Computed values

r²SCAN predicts that Ga8RuU2 in P4/mmm (+0.8% axial strain in the [001] direction) (remark: not the ground state; doubtful) has a maximum local spin moment of 2.292 μ_B, an E_strained − E_unstrained of 0.452 meV per atom and a tension-positive uniaxial stress of 1.095 GPa.